DFT results

DFT-r2SCAN predicts that B$_2$Mo$_4$Ta$_5$ (Cmmm) has a formation energy of -0.44 eV/atom.
DFT-HSE06 gives ruarsite (RuAsS) (P21/c) a formation energy of -0.68 eV/atom.
DFT-r2SCAN predicts that BiO$_4$Re (Cmcm) has a formation energy of -1.58 eV/atom.
DFT-r2SCAN gives stannite CdCu$_2$SiTe$_4$ a formation energy of -0.23 eV/atom.
r2SCAN+rVV10 predicts that SrGa2Si2As2 (R-3m) has a formation energy of -0.54 eV/atom.
r2SCAN+U gives CrO$_4$V (Pmn2$_1$) a formation energy of -2.32 eV/atom.
r2SCAN+U gives Lu$_2$Mo$_2$O$_7$ (I4$_1$/a) a formation energy of -2.91 eV/atom.
DFT-r2SCAN predicts that AgAu$_3$P$_4$Si$_4$ (P6$_3$mc) has a formation energy of -0.20 eV/atom.
r2SCAN+rVV10 gives NaInSb2 (P-421m) a formation energy of -0.25 eV/atom.
r2SCANh predicts that BaSrHgSn (P4/nmm) has a formation energy of -0.76 eV/atom.
DFT-r2SCAN predicts that AuBa$_2$Pd$_2$ (Cmcm) has a formation energy of -0.65 eV/atom.
DFT-r2SCAN predicts that Au$_6$LiV (Fm$\bar{3}$m) has a formation energy of -0.19 eV/atom.
r2SCAN+rVV10 gives InTe$_4$Y (I4/mcm) a formation energy of -0.74 eV/atom.
r2SCAN+rVV10 gives ScThS3 (Cmcm) a formation energy of -2.27 eV/atom.
DFT-r2SCAN predicts that N$_3$Th$_2$V (Immm) has a formation energy of -1.69 eV/atom.
DFT-r2SCAN gives Au$_2$MgO$_4$ (I4$_1$/amd) a formation energy of -0.90 eV/atom.
DFT-r2SCAN gives Cu$_3$Ga (Fm$\bar{3}$m) a formation energy of -0.09 eV/atom.
DFT-HSE06 gives Be$_2$FMg$_3$N$_3$ (P2$_1$/m) a formation energy of -1.39 eV/atom.
DFT-r2SCAN predicts that AuBi$_8$Hf$_4$Rh$_9$Sn$_2$Zr$_6$ (P$\bar{4}$) has a formation energy of -0.78 eV/atom.
DFT-r2SCAN gives Sn4As3Se (I4/mmm) a formation energy of -0.12 eV/atom.
DFT-r2SCAN predicts that HgPbSc (F$\bar{4}$3m) has a formation energy of -0.14 eV/atom.
DFT-r2SCAN predicts that BaPd2Al2 (P4/nmm) has a formation energy of -0.69 eV/atom.
r2SCAN+rVV10 gives PbBi8Se (Imm2) a formation energy of -0.08 eV/atom.
r2SCAN+rVV10 gives Ge3TeSe2 (P3m1) a formation energy of -0.13 eV/atom.
DFT-r2SCAN gives AlB$_2$ (R$\bar{3}$m) a formation energy of 0.06 eV/atom. Experimentally, AlB2 (hexagonal, P6/mmm) has a formation enthalpy of -67 kJ/mol.
r2SCAN+rVV10 gives GaInMg$_3$Te$_4$ (I$\bar{4}$m2) a formation energy of -0.74 eV/atom.
r2SCAN+rVV10 predicts that ordered W$_{0.5}$Mo$_{0.5}$S$_2$ (R3m) has a formation energy of -0.95 eV/atom.
DFT-HSE06 gives Ga$_2$O$_7$Si$_2$ (P2$_1$/c) a formation energy of -2.45 eV/atom.
DFT-r2SCAN predicts that Co$_2$O$_4$Zn (R3m) has a formation energy of -1.39 eV/atom.
DFT-r2SCAN predicts that Ti2V4C5 (C2/m) has a formation energy of -0.78 eV/atom.
r2SCAN+rVV10 predicts that AgIn (Pm$\bar{3}$m) has a formation energy of 0.05 eV/atom.
DFT-r2SCAN predicts that Pt$_5$Ru (P4/mmm) has a formation energy of -0.01 eV/atom.